Relaxed structures from a DFT study of interstitial C near the interface of amorphous SiO2 on amorphous InGaZnO4

They can include metastable forms and reference structures, such as a clean host or a free molecule. Learned potentials proposed many of the starting structures, and made any amorphous part.

A periodic cell (CGa40In40O300Si70Zn40, charge +2), relaxed in HSE06:
491
Lattice="11 11 0 -11 11 0 0 0 26.3236" pbc="T T T"
O -6.249 10.396 0.013
Si -1.737 9.912 0.098
Si 9.393 10.1 0.078
O -3.421 9.873 0.183
O 7.712 9.989 0.18
O 1.542 7.758 0.298
O 6.768 12.901 0.326
O 9.851 11.575 0.381
O -4.156 12.851 0.379
O -1.243 11.348 0.491
O -6.194 14.7 0.478
O 1.602 18.508 0.541
Zn -2.013 13.044 0.575
Zn 8.82 13.102 0.636
O 4.682 14.707 0.553
Zn 0.496 16.8 0.585
O 2.205 2.597 0.731
O 2.319 10.555 0.705
Ga -4.716 11.148 0.713
Ga 6.361 11.176 0.716
O 2.188 13.524 0.719
O -8.878 10.558 0.811
In -5.643 5.73 0.883
In 5.528 5.812 0.878
O -1.409 17.066 0.948
O -4.174 7.214 1.041
O 0.797 5.135 1.109
O -1.345 5.688 1.072
O 6.747 7.467 1.094
O -1.113 8.77 1.129
O -0.939 20.065 1.162
C -0.325 5.005 1.598
Zn 3.502 3.593 1.903
In -2.295 18.598 1.898
Ga 0.901 19.739 1.932
Ga 0.7 8.526 1.969
Zn 2.962 14.83 2.023
In -2.412 7.395 2.097
In 1.876 11.931 2.137
In -9.222 12.077 2.196
O -1.95 14.163 2.156
O 1.044 15.72 2.215
O -2.279 3.043 2.3
O -4.976 10.78 2.471
O 6.17 10.909 2.489
O 4.398 5.324 2.581
O 4.279 16.396 2.655
Zn -6.452 9.436 2.755
O 2.266 8.152 2.938
O -8.359 8.508 2.857
Ga -0.322 14.577 2.853
Ga -0.702 3.584 2.991
O 0.65 10.168 3.057
O -10.3 10.321 3.128
O -0.093 18.498 3.102
O -0.424 7.291 3.16
Zn 5.007 9.446 3.155
O 0.398 12.936 3.219
O -5.072 13.818 3.178
O 5.838 13.838 3.247
O 0.293 2.088 3.31
O 3.484 10.714 3.259
O -7.539 10.973 3.35
O 3.066 13.405 3.445
O -7.98 13.531 3.442
Zn -3.181 13.463 3.424
Zn 3.505 6.826 3.605
O 8.132 8.539 3.67
O -2.955 8.551 3.741
Zn 7.633 13.364 3.659
Zn 3.59 18.007 3.715
Ga -5.405 15.516 3.825
Ga 5.506 15.536 3.814
Zn -3.662 10.322 3.885
O -3.928 16.575 3.896
Zn 0.744 16.902 3.913
O -4.01 5.634 3.983
Zn 7.428 10.291 3.998
In 4.882 12.153 3.969
Ga 2.175 9.68 4.055
In -6.005 12.187 4.052
O 5.023 7.908 4.25
O -5.936 8.206 4.245
Ga -8.814 9.907 4.179
O -2.476 11.828 4.263
Zn 0.493 5.948 4.375
O 8.486 11.806 4.472
O -0.649 15.485 4.493
O -0.817 4.478 4.642
In -0.37 11.622 4.639
In -0.387 0.636 4.701
O 2.324 5.921 4.831
In -1.089 19.173 4.818
Zn 6.808 7.336 4.88
Zn -4.265 7.412 4.94
In -1.204 8.265 4.888
O 2.378 17.148 4.923
O 5.777 10.529 5.028
Ga -8.472 13.227 5.207
Ga 2.544 13.182 5.221
O -4.931 10.857 5.277
O 1.726 11.545 5.362
O -9.291 11.584 5.4
In -2.579 15.916 5.387
O -6.245 15.597 5.456
O 4.735 15.596 5.48
In -2.767 4.954 5.585
O 7.236 14.115 5.636
O -3.739 14.161 5.567
O -8.388 9.035 5.712
O 2.633 8.987 5.691
O -0.394 20.829 5.739
O -0.381 9.854 5.766
O -2.441 17.937 5.841
O -2.446 6.969 5.944
O -6.772 12.912 5.915
O 4.279 12.882 5.919
Zn -6.053 9.306 5.98
O 0.161 7.037 6.102
Zn 4.831 9.108 6.052
O 0.16 18.003 6.108
O 1.863 14.573 6.24
O 1.838 3.552 6.323
Ga 3.121 4.985 6.265
O -0.885 12.86 6.304
Ga 3.115 16.006 6.274
O -0.834 1.843 6.41
In -3.063 12.295 6.38
Zn -0.126 14.657 6.356
Zn -0.158 3.649 6.484
Ga 1.855 18.55 6.526
Ga 1.836 7.602 6.609
In 8.06 12.362 6.565
Ga -5.385 14.528 6.754
Ga 5.561 14.458 6.755
O -4.816 7.948 6.957
O 6.179 7.91 6.979
In 1.94 10.516 7.228
In -9.043 10.492 7.274
O -2.837 10.48 7.341
O 8.146 10.45 7.308
O -1.556 15.778 7.289
O -1.568 4.803 7.367
O 2.943 6.398 7.411
O 2.964 17.391 7.444
Ga -1.013 17.622 7.524
O -4.391 4.884 7.621
Ga -1.034 6.649 7.553
O 4.168 10.114 7.63
O -6.8 10.153 7.59
O -4.896 12.832 7.608
Zn -0.985 20.809 7.605
Zn -0.986 9.871 7.653
Ga 4.477 11.919 7.67
Ga -6.527 11.97 7.664
O 6.122 12.766 7.652
O -4.412 15.899 7.675
Ga 7.476 8.845 7.884
Ga -3.509 8.861 7.884
O -7.019 14.92 7.901
O 3.988 14.893 7.922
O 2.712 12.288 8.106
O 1.548 8.648 8.192
O -8.297 12.277 8.156
O 1.551 19.62 8.175
O -1.804 8.163 8.291
O -1.829 19.12 8.258
Ga 2.38 3.04 8.445
Zn -5.328 6.616 8.397
Zn 5.706 6.596 8.428
Zn -0.648 12.683 8.365
O -2.534 13.224 8.431
Zn -0.612 1.656 8.502
O -10.722 10.958 8.493
O 0.301 11.008 8.481
O 8.496 13.247 8.523
Ga 2.385 14.027 8.482
Ga -3.054 15.024 8.616
Ga -3.091 4.03 8.688
O 0.55 14.278 8.73
O 0.54 3.286 8.761
O 0.349 6.184 8.781
O 0.342 17.173 8.793
In 2.283 6.964 9.425
Ga -4.245 12.494 9.415
In 2.268 17.98 9.406
O -6.668 7.636 9.498
O 4.33 7.624 9.501
Ga 6.683 12.491 9.492
O -4.176 9.161 9.583
O 6.821 9.189 9.586
Ga -0.246 4.712 9.676
In -6.279 9.62 9.736
O -6.017 11.724 9.678
O 4.937 11.715 9.719
Ga -0.231 15.691 9.67
In 4.709 9.603 9.771
Zn -6.198 15.073 9.843
O -4.398 14.311 9.93
O 6.564 14.321 9.942
Zn 4.772 15.096 9.867
O -2.064 15.891 9.927
O -2.075 4.901 9.97
Zn 0.904 9.661 10.035
Zn 0.886 20.648 10.033
O -7.909 14.014 10.243
O 3.079 14.007 10.27
O -4.712 6.143 10.423
O -4.701 17.156 10.434
O 3.487 5.548 10.573
O 3.472 16.558 10.575
O -8.169 10.125 10.753
O 2.819 10.123 10.784
O -3.36 11.724 10.815
In -2.681 9.698 10.917
In 8.311 9.707 10.931
O -0.721 10.355 10.876
O 10.268 10.365 10.889
O 7.618 11.735 10.855
In -7.871 12.123 11.018
O 1.374 7.986 11.094
In 3.12 12.121 11.065
O 1.372 18.995 11.1
Ga -3.067 16.836 11.229
O 0.525 4.982 11.327
Ga -3.088 5.851 11.254
Ga -6.233 6.735 11.317
Ga 4.777 6.722 11.331
O 0.516 15.97 11.333
O -1.242 13.493 11.447
O -1.239 2.493 11.457
Zn 2.353 4.275 11.527
Zn 2.343 15.286 11.546
O -2.031 7.28 11.689
O -2.028 18.274 11.683
In -3.265 13.633 11.831
Ga -0.422 0.889 11.917
Ga -0.427 11.89 11.894
In 7.745 13.635 11.88
O 1.274 1.591 12.008
O -6.253 8.494 12.048
O 4.752 8.495 12.046
O 1.267 12.592 12.031
O -5.283 13.491 12.347
In 0.127 6.911 12.37
O 5.712 13.491 12.355
In 0.123 17.907 12.366
Zn -0.428 3.837 12.624
O -3.418 4.627 12.587
Zn -0.454 14.832 12.626
O -3.403 15.618 12.569
In -8.303 8.911 12.746
In 2.696 8.908 12.755
O -3.43 9.493 12.83
O 7.574 9.494 12.846
O 4.578 5.71 13.067
O -7.39 12.131 13.073
O 3.603 12.143 13.113
O 4.569 16.715 13.066
O 2.203 6.857 13.386
O 2.194 17.86 13.39
O 2.466 4.172 13.454
Ga -5.242 9.191 13.527
Ga 5.759 9.195 13.53
O -1.075 11.033 13.455
O 9.925 11.034 13.473
Si -5.879 12.537 13.542
O 2.465 15.174 13.473
Zn -2.49 18.897 13.546
Zn -2.486 7.911 13.55
Si 5.123 12.543 13.56
O -0.747 5.492 13.663
O -0.593 8.38 13.723
O -5.071 11.131 13.673
O 5.932 11.137 13.68
O -0.771 16.492 13.653
O -0.596 19.377 13.724
O -9.631 10.123 13.758
O 1.37 10.123 13.764
Zn -3.095 11.188 13.835
Si 3.132 5.62 13.893
Zn 7.907 11.181 13.881
In -5.027 15.223 13.9
In 5.952 15.24 13.91
Si 3.127 16.628 13.902
In 1.926 2.071 14.012
O -2.77 13.093 14.025
In 1.905 13.079 14.04
O 8.244 13.097 14.04
O -0.126 2.684 14.149
Si -0.155 9.868 14.178
O -0.144 13.689 14.16
Si -0.153 20.861 14.182
O -4.334 7.756 14.399
O 6.657 7.759 14.404
O -6.902 9.2 14.514
O 4.092 9.216 14.509
O -5.876 13.545 14.774
O 5.138 13.552 14.79
Si -1.506 2.553 14.996
Si -1.53 13.547 14.995
Si -1.218 5.461 15.209
Si -1.239 16.449 15.198
O -2.328 6.646 15.416
O -2.338 17.643 15.417
O -4.624 5.31 15.536
O 3.443 5.633 15.476
O -1.909 15.025 15.549
O -4.636 16.308 15.525
O 3.453 16.644 15.482
O -1.871 4.03 15.562
Si -3.973 6.735 15.624
Si -3.985 17.733 15.624
O -0.606 10.021 15.742
O -0.598 21.014 15.75
O -8.869 13.007 15.977
O 2.081 13 16.011
O 0.056 5.722 16.148
Si -6.917 9.675 16.08
Si 4.073 9.688 16.076
O 0.048 16.683 16.125
O -1.235 1.55 16.227
O -1.266 12.545 16.23
O -5.59 10.572 16.282
O 5.405 10.58 16.278
O 7.923 10.799 16.421
O -8.223 10.509 16.489
O 2.765 10.512 16.499
O -3.083 10.768 16.459
Si -1.477 11.008 16.673
Si 9.533 11.016 16.667
Si 3.62 5.113 17.005
O -4.316 7.416 17.041
O 6.67 7.405 17.045
Si 3.615 16.124 17.014
O -6.756 8.444 17.096
O 4.236 8.448 17.079
Si -8.5 11.985 17.131
O -6.58 14.736 17.067
O 4.387 14.73 17.07
Si -4.468 11.174 17.248
Si 6.536 11.191 17.226
Si 2.474 11.979 17.16
O -4.669 12.771 17.399
O 6.317 12.782 17.392
O 2.121 4.948 17.616
Si 0.624 5.548 17.635
O 2.115 15.998 17.622
Si 0.592 16.525 17.622
Si -5.707 7.493 17.867
Si 5.276 7.501 17.864
Si -6.018 13.517 17.933
Si 4.963 13.516 17.935
O 4.473 6.113 17.956
O -7.189 12.408 18.002
O 3.798 12.401 18.008
O 4.5 17.101 17.96
O -1.08 10.769 18.209
O 9.916 10.793 18.209
O -9.7 11.88 18.201
O 0.655 7.035 18.281
O 1.294 11.866 18.258
O 0.534 18.009 18.27
O -0.368 4.612 18.512
O -0.363 15.53 18.473
O -4.507 10.52 18.727
O 6.538 10.525 18.698
Si -0.041 0.719 19.045
Si -0.064 11.689 19.079
O -0.821 2.113 19.265
O -5.235 8.061 19.316
O 5.747 8.09 19.308
O -0.869 13.07 19.315
O -5.632 14.082 19.41
O 5.346 14.071 19.414
O 2.677 8.198 19.589
O 2.582 19.109 19.57
Si 1.266 7.417 19.708
Si 1.124 18.412 19.701
Si -0.642 3.623 19.753
Si -0.596 14.585 19.757
Si -5.112 9.585 19.888
Si 5.932 9.611 19.872
O -6.639 9.936 20.311
O 4.43 10.021 20.338
O 3.147 15.143 20.392
O 3.108 3.857 20.486
O 1.551 6.061 20.526
O 0.26 8.372 20.536
O 0.257 11.008 20.501
O -10.686 11.074 20.472
O 0.155 19.452 20.464
O -1.954 4.076 20.614
O 1.284 17.075 20.582
O 0.715 14.538 20.69
Si -6.294 14.819 20.661
Si 4.697 14.834 20.657
O -1.813 15.147 20.688
O 0.593 3.653 20.785
O 5.162 5.368 20.826
Si -7.664 8.805 20.826
Si 3.404 8.896 20.86
O 5.365 16.292 20.915
Si 1.83 4.598 21.099
Si 1.794 15.642 21.085
O -4.257 9.743 21.241
O 6.82 9.753 21.204
Si 0.635 20.749 21.316
Si 0.667 9.716 21.357
O -6.952 7.611 21.679
O 4.126 7.724 21.74
O -8.797 9.566 21.69
O 2.247 9.637 21.711
Si -5.953 6.399 22.043
Si 5.073 6.448 22.016
O 4.836 13.924 21.992
O -5.947 14.027 22.025
Si -2.298 3.88 22.171
O 6.583 6.898 22.3
Si -2.094 14.97 22.265
O -4.513 7.025 22.383
O 7.407 13.976 22.407
O -3.36 14.009 22.488
O 2.011 4.8 22.698
Si 6.801 10.323 22.734
O 1.977 15.786 22.679
O -0.134 20.839 22.712
O -2.022 7.962 22.764
O -0.098 9.747 22.767
Si -4.201 10.332 22.759
O -4.841 11.815 22.832
O 6.043 11.75 22.837
O -2.044 19.036 22.836
O -1.033 3.229 22.949
O -2.566 5.325 22.92
Si 6.01 13.348 22.93
Si -4.786 13.41 22.948
O -0.772 14.421 23.006
O -2.388 16.397 23.038
Si -3.12 6.849 23.117
O -2.61 10.53 23.062
O 8.367 10.606 23.09
Si -3.094 17.875 23.186
O 4.474 5.66 23.343
O 4.429 16.602 23.34
Si -1.525 9.395 23.38
Si 9.475 9.479 23.394
O 6.185 9.267 23.764
Si 3.043 5.133 23.87
O -4.864 9.367 23.851
Si 2.96 16.141 23.889
Si -0.478 3.473 24.439
O 5.74 13.829 24.457
O -5.083 13.861 24.477
Si -0.346 14.438 24.569
O -0.352 5.119 24.672
O 2.442 6.456 24.706
O -3.348 6.914 24.744
O 2.43 17.444 24.709
O 0.81 2.583 24.771
O 3.048 3.824 24.827
O 0.832 13.364 24.799
O 2.992 14.816 24.826
O -3.4 17.904 24.787
O 3.038 9.219 24.95
O -1.346 9.279 24.981
O -1.254 20.42 24.979
O -8.154 9.159 25.113
O -8.024 12.021 25.103
O 3.161 12.066 25.05
O -0.03 15.937 25.154
Si 2.295 2.484 25.43
Si 2.332 13.439 25.424
O -1.748 14.144 25.358
O -1.724 3.23 25.459
In -2.379 5.232 25.497
In -4.755 8.389 25.608
In 6.291 8.495 25.615
In -2.204 16.28 25.581
Zn 0.708 6.225 25.743
Si 2.895 7.774 25.664
Si 2.789 18.648 25.726
Si 3.337 10.611 25.8
Si -7.841 10.576 25.895
Si -4.874 14.176 26.035
Si 5.946 14.173 26.016
O -4.154 4.54 26.185
O -6.639 7.342 26.224
O 4.373 7.337 26.2
O 4.933 10.38 26.212
O -4.007 15.545 26.283

A periodic cell (CGa40In40O300Si70Zn40, charge +1, net moment 1 μB), relaxed in HSE06:
491
Lattice="11 11 0 -11 11 0 0 0 26.3236" pbc="T T T"
O -3.453 9.903 0.14
Si -1.767 9.941 0.102
Si 9.377 10.13 0.08
O 7.699 10.015 0.161
O 1.528 7.792 0.302
O 9.818 11.608 0.394
O -4.227 12.871 0.384
O 6.784 12.955 0.37
O -1.281 11.379 0.503
O -6.267 14.744 0.524
O 1.543 18.514 0.509
Zn -2.14 2.176 0.644
Zn -2.078 13.059 0.552
O 4.633 14.706 0.551
Zn 0.462 16.798 0.58
O 2.14 2.538 0.721
O 2.345 10.561 0.706
Ga -4.771 11.15 0.675
Ga 6.366 11.217 0.698
O 2.137 13.512 0.715
O -8.947 10.507 0.801
O -0.263 5.41 0.941
In -5.751 5.778 0.852
In 5.503 5.835 0.906
O -1.438 17.067 0.951
O -4.45 7.403 1.103
O 6.739 7.492 1.105
O -1.144 8.81 1.143
O -0.96 20.091 1.163
C 0.503 4.826 1.784
O 1.723 5.094 1.783
Zn 3.298 3.757 1.911
In -2.298 18.615 1.897
Ga 0.911 19.753 1.905
In -2.52 7.403 2.003
Ga 0.685 8.504 1.98
Zn 2.965 14.815 1.996
In 1.888 11.923 2.14
O -1.928 14.169 2.136
In -9.163 12.037 2.206
O 1.049 15.722 2.198
O -2.114 3.197 2.29
O -4.986 10.777 2.443
O 6.183 10.909 2.469
O 4.454 5.372 2.642
Zn -6.419 9.397 2.725
O 4.266 16.385 2.663
O -8.33 8.478 2.832
Ga -0.304 14.572 2.843
O 2.276 8.159 2.946
Ga -0.481 3.562 2.994
O 0.666 10.173 3.048
O -0.404 7.272 3.121
Zn 5.025 9.452 3.123
O -0.083 18.492 3.084
O 0.716 21.273 3.148
O 0.435 12.95 3.246
O -5.013 13.817 3.194
O 5.915 13.839 3.231
O 3.512 10.72 3.266
O -7.526 10.942 3.335
O 0.376 2.005 3.372
Zn -3.145 13.446 3.401
O 3.105 13.401 3.425
O -7.915 13.519 3.437
Zn 3.526 6.845 3.609
Zn 7.742 13.441 3.595
O -2.96 8.544 3.697
O 8.149 8.55 3.679
Zn 3.609 17.995 3.728
Zn -3.653 10.32 3.841
Ga -5.375 15.506 3.827
Ga 5.522 15.531 3.791
O -3.902 16.58 3.918
Zn 0.764 16.9 3.89
O -4.003 5.629 3.968
Ga 2.193 9.686 4.05
Zn 7.459 10.316 3.971
In -6.002 12.196 4.014
In 4.931 12.166 3.955
Ga -8.784 9.86 4.168
O -2.46 11.819 4.242
Zn 0.554 5.977 4.339
O 5.051 7.945 4.256
O -5.925 8.205 4.259
O 8.52 11.844 4.423
O -0.632 15.481 4.486
O -0.728 4.475 4.635
In -0.36 11.61 4.626
In -0.36 0.598 4.724
In -1.199 8.243 4.824
In -1.065 19.159 4.808
O 2.361 6.048 4.949
Zn 6.828 7.341 4.884
Zn -4.247 7.404 4.923
O 2.385 17.135 4.926
O 5.84 10.571 5.039
Ga -8.457 13.209 5.19
Ga 2.554 13.165 5.192
O -4.901 10.874 5.254
O 1.733 11.531 5.354
O -9.258 11.557 5.414
In -2.555 15.912 5.386
In -2.689 4.953 5.505
O -6.224 15.581 5.461
O 4.745 15.582 5.462
O 7.275 14.14 5.629
O -3.717 14.163 5.6
O -8.374 9.009 5.712
O 2.658 8.994 5.687
O -0.409 9.838 5.729
O -0.394 20.807 5.758
O -2.436 6.965 5.91
O -6.759 12.891 5.908
O 4.285 12.873 5.898
O -2.415 17.936 5.854
Zn 4.866 9.133 6.022
Zn -6.015 9.316 5.969
O 0.169 7.048 6.088
O 0.174 17.995 6.111
O 1.872 14.551 6.226
O 1.866 3.55 6.3
Ga 3.163 4.97 6.301
O -0.885 12.848 6.293
Zn -0.116 14.64 6.341
Ga 3.126 15.983 6.268
O -0.819 1.838 6.41
In -3.068 12.27 6.356
Zn -0.129 3.645 6.478
Ga 1.894 7.541 6.543
In 8.067 12.364 6.529
Ga 1.872 18.528 6.525
Ga 5.593 14.476 6.742
Ga -5.351 14.518 6.75
O -4.8 7.948 6.957
O 6.195 7.912 6.971
In 1.965 10.486 7.216
O -1.566 4.802 7.346
In -9.022 10.476 7.271
O 8.162 10.465 7.316
O -1.541 15.77 7.292
O -2.829 10.484 7.365
O 2.975 17.365 7.446
O 2.994 6.383 7.453
Ga -1.012 6.649 7.528
Ga -1.008 17.622 7.518
O -4.408 4.89 7.648
Zn -0.971 9.848 7.614
O -6.778 10.149 7.58
O 4.205 10.118 7.614
Ga 4.491 11.929 7.638
Ga -6.517 11.969 7.646
O -4.883 12.821 7.61
O 6.135 12.778 7.627
Zn -0.974 20.806 7.621
O -4.409 15.898 7.693
Ga -3.494 8.854 7.883
Ga 7.49 8.85 7.872
O -7.003 14.895 7.905
O 3.992 14.874 7.907
O 2.725 12.267 8.101
O 1.571 8.621 8.161
O -8.28 12.262 8.175
O 1.573 19.609 8.179
O -1.793 8.151 8.281
Zn -0.643 12.661 8.341
O -1.82 19.12 8.268
Zn -5.32 6.614 8.389
Zn 5.705 6.603 8.42
O -2.523 13.215 8.435
Zn -0.605 1.648 8.483
Ga 2.395 3.025 8.453
O -10.702 10.954 8.493
O 0.312 10.986 8.456
O 8.502 13.245 8.508
Ga 2.391 14.007 8.466
Ga -3.038 15.015 8.61
O 0.554 3.281 8.748
Ga -3.074 4.036 8.662
O 0.558 14.262 8.722
O 0.359 6.176 8.77
O 0.347 17.17 8.794
In 2.293 6.972 9.412
Ga -4.225 12.483 9.409
In 2.279 17.966 9.404
O -6.657 7.63 9.497
O 4.347 7.634 9.515
Ga 6.712 12.489 9.465
O -4.163 9.149 9.584
O 6.831 9.185 9.575
Ga -0.232 4.708 9.665
In -6.266 9.615 9.724
In 4.722 9.616 9.743
O -5.999 11.713 9.683
O 4.96 11.722 9.704
Ga -0.22 15.678 9.66
Zn -6.18 15.076 9.838
Zn 4.786 15.086 9.841
O -4.385 14.3 9.932
O 6.582 14.315 9.938
O -2.054 15.878 9.93
O -2.063 4.89 9.962
Zn 0.915 9.653 10.004
Zn 0.905 20.64 10.026
O -7.895 14.012 10.249
O 3.088 14.002 10.257
O -4.698 6.145 10.429
O -4.695 17.149 10.437
O 3.498 5.551 10.57
O 3.489 16.549 10.572
O -8.155 10.116 10.756
O 2.834 10.123 10.772
O -3.347 11.719 10.823
O 7.633 11.73 10.842
In -2.664 9.694 10.902
In 8.322 9.697 10.914
O -0.704 10.35 10.863
O 10.28 10.351 10.881
In -7.849 12.115 11.01
O 1.382 7.989 11.089
In 3.14 12.119 11.054
O 1.384 18.985 11.1
Ga -3.073 5.845 11.245
Ga -3.06 16.831 11.223
O 0.534 4.976 11.321
Ga -6.22 6.728 11.316
Ga 4.784 6.729 11.327
O 0.53 15.961 11.325
O -1.227 2.486 11.449
O -1.229 13.49 11.446
Zn 2.367 4.281 11.523
Zn 2.358 15.278 11.538
O -2.014 7.271 11.685
O -2.021 18.268 11.678
In -3.255 13.64 11.819
Ga -0.411 0.881 11.899
Ga -0.412 11.885 11.879
In 7.752 13.639 11.853
O 1.287 1.574 12
O 1.282 12.585 12.026
O -6.245 8.482 12.053
O 4.754 8.49 12.063
In 0.138 6.906 12.361
O -5.271 13.492 12.351
O 5.726 13.491 12.359
In 0.129 17.898 12.357
Zn -0.424 3.833 12.616
O -3.401 4.623 12.584
Zn -0.436 14.825 12.622
O -3.395 15.619 12.571
In -8.295 8.902 12.744
In 2.701 8.91 12.746
O -3.421 9.482 12.815
O 7.574 9.486 12.828
O 4.584 5.708 13.07
O -7.378 12.131 13.071
O 3.616 12.141 13.107
O 4.577 16.708 13.071
O 2.209 6.856 13.383
O -1.064 11.029 13.44
O 2.202 17.851 13.39
O 2.472 4.171 13.452
Zn -2.476 7.904 13.543
Ga -5.231 9.185 13.522
Ga 5.76 9.196 13.536
O 9.935 11.027 13.458
Si -5.866 12.535 13.543
O 2.473 15.167 13.468
Zn -2.488 18.895 13.538
Si 5.134 12.542 13.561
O -0.765 16.486 13.646
O -0.737 5.488 13.66
O -0.585 8.375 13.716
O -5.06 11.126 13.665
O 5.942 11.134 13.679
O -0.595 19.368 13.715
O -9.626 10.107 13.765
O 1.377 10.12 13.77
Zn -3.083 11.189 13.788
Zn 7.918 11.182 13.829
Si 3.137 5.62 13.893
In -5.02 15.222 13.899
In 5.968 15.234 13.906
Si 3.134 16.619 13.903
In 1.932 2.068 13.999
O -2.759 13.088 14.016
In 1.916 13.07 14.035
O 8.251 13.091 14.023
O -0.12 2.678 14.14
Si -0.152 9.864 14.171
O -0.132 13.684 14.16
Si -0.154 20.852 14.175
O -4.317 7.761 14.406
O 6.67 7.775 14.421
O -6.888 9.197 14.515
O 4.094 9.226 14.52
O -5.86 13.54 14.778
O 5.148 13.551 14.793
Si -1.502 2.542 14.983
Si -1.522 13.54 14.989
Si -1.212 5.449 15.204
Si -1.235 16.443 15.191
O -2.318 6.636 15.418
O -2.333 17.636 15.417
O -1.871 4.018 15.549
O -4.62 5.311 15.532
O 3.442 5.636 15.478
O -1.904 15.018 15.542
O -4.636 16.316 15.522
O 3.45 16.635 15.486
Si -3.963 6.732 15.627
Si -3.977 17.735 15.632
O -0.62 10.014 15.73
O -0.624 21 15.736
O -8.86 13.007 15.965
O 2.099 13.001 16.007
O 0.061 5.698 16.146
Si -6.904 9.681 16.077
Si 4.075 9.701 16.085
O 0.054 16.677 16.115
O -1.235 1.537 16.213
O -1.263 12.538 16.224
O -5.59 10.594 16.28
O 5.393 10.615 16.284
O -8.217 10.507 16.479
O 2.761 10.514 16.52
O -3.088 10.771 16.485
O 7.909 10.804 16.452
Si -1.482 11.002 16.671
Si 9.522 11.007 16.664
Si 3.621 5.119 17.007
O -4.307 7.406 17.048
Si 3.611 16.128 17.022
O 6.681 7.399 17.06
O -6.737 8.456 17.1
O 4.256 8.464 17.089
Si -8.494 11.983 17.118
O -6.577 14.743 17.07
O 4.385 14.736 17.092
Si 6.524 11.207 17.245
Si 2.475 11.988 17.168
Si -4.474 11.185 17.262
O -4.669 12.782 17.424
O 6.312 12.798 17.428
O 2.125 4.952 17.622
Si 0.621 5.537 17.638
O 2.109 16.007 17.631
Si 0.581 16.522 17.619
Si -5.698 7.495 17.873
Si 5.285 7.507 17.875
Si -6.025 13.525 17.945
O 4.474 6.122 17.956
O -7.191 12.411 17.997
O 3.791 12.411 18.03
Si 4.955 13.529 17.97
O 4.496 17.11 17.962
O -1.068 10.756 18.201
O 9.925 10.777 18.198
O -9.694 11.867 18.184
O 0.637 7.03 18.271
O 1.285 11.891 18.256
O 0.505 18.004 18.27
O -0.364 4.6 18.519
O -0.383 15.523 18.455
O -4.532 10.525 18.738
O 6.504 10.532 18.712
Si -0.033 0.709 19.029
Si -0.073 11.695 19.074
O -0.808 2.102 19.238
O -5.23 8.061 19.324
O 5.744 8.093 19.323
O -0.902 13.064 19.297
O -5.667 14.092 19.428
O 5.325 14.087 19.451
O 2.649 8.179 19.599
O 2.55 19.095 19.573
Si 1.227 7.416 19.707
Si -0.62 14.578 19.74
Si 1.089 18.405 19.705
Si -0.659 3.605 19.753
Si -5.134 9.587 19.898
Si 5.901 9.619 19.889
O -6.67 9.92 20.304
O 4.39 10.009 20.344
O 3.144 15.191 20.413
O 3.066 3.884 20.487
O 1.482 6.064 20.538
O 0.218 8.389 20.508
O 0.249 11.023 20.499
O -10.678 11.072 20.457
O 0.123 19.452 20.464
O -1.992 4.019 20.581
O 0.706 14.518 20.65
O 1.232 17.068 20.588
Si -6.338 14.834 20.674
Si 4.686 14.853 20.701
O -1.834 15.142 20.674
O 0.558 3.644 20.81
O 5.133 5.378 20.841
Si -7.692 8.79 20.828
Si 3.368 8.884 20.872
O 5.38 16.299 20.976
Si 1.784 4.608 21.118
Si 1.76 15.636 21.079
O 6.78 9.788 21.223
O -4.292 9.764 21.255
Si 0.613 20.748 21.313
Si 0.627 9.718 21.351
O -6.984 7.599 21.679
O -8.824 9.55 21.694
O 2.204 9.621 21.717
O 4.093 7.721 21.759
Si 5.042 6.448 22.041
O 4.788 13.931 22.032
O -6.009 14.045 22.042
Si -2.359 3.902 22.147
Si -5.988 6.402 22.099
O 6.552 6.905 22.318
Si -2.129 14.993 22.254
O 7.358 13.974 22.378
O -4.597 7.061 22.542
O -3.424 14.076 22.495
O 1.981 4.824 22.712
O -0.154 9.747 22.747
O 1.897 15.741 22.677
O -0.169 20.863 22.698
O -2.632 5.368 22.771
O -2.094 7.975 22.817
Si 6.769 10.347 22.758
Si -4.241 10.367 22.77
O -4.86 11.86 22.823
O -2.08 19.07 22.847
O 5.999 11.767 22.894
O -1.114 3.276 22.977
Si 5.981 13.37 22.963
Si -4.837 13.451 22.968
O -0.815 14.418 22.99
O -2.387 16.433 23.009
O -2.653 10.546 23.089
O 8.335 10.637 23.104
Si -3.153 6.823 23.188
Si -3.114 17.893 23.191
O 4.445 5.656 23.364
Si -1.569 9.403 23.397
Si 9.448 9.511 23.399
O 4.336 16.592 23.354
O 6.17 9.267 23.771
Si 3.012 5.126 23.894
O -4.95 9.444 23.865
Si 2.864 16.141 23.885
Si -0.591 3.621 24.456
O -5.149 13.889 24.498
O 5.755 13.876 24.491
O -0.466 5.264 24.631
Si -0.4 14.431 24.557
O 2.291 17.464 24.642
O 2.43 6.451 24.744
O 0.697 2.715 24.807
O 3.001 3.802 24.828
O -3.359 6.881 24.818
O 0.775 13.354 24.796
O 2.913 14.835 24.847
O -3.416 17.905 24.793
O 3.041 9.225 24.948
O -1.342 9.315 24.992
O 3.12 12.077 25.03
O -1.254 20.462 24.978
O -8.24 9.171 25.062
O -8.183 12.005 25.06
O -0.083 15.922 25.158
O -1.816 14.145 25.327
Si 2.186 2.486 25.422
Si 2.276 13.437 25.422
O -1.803 3.388 25.52
In -4.812 8.391 25.565
In 6.277 8.51 25.628
In -2.25 16.273 25.598
Zn 0.66 6.293 25.73
Si 2.885 7.788 25.682
Si 2.696 18.655 25.66
Si 3.336 10.629 25.785
Si -7.93 10.576 25.862
In -2.316 5.392 25.952
O -6.743 7.319 26.114
Si -4.962 14.202 26.066
Si 5.946 14.22 26.055
O 4.365 7.365 26.22
O 4.938 10.428 26.184
O -4.195 4.606 26.284
O -6.338 10.446 26.314
O -4.059 15.553 26.304
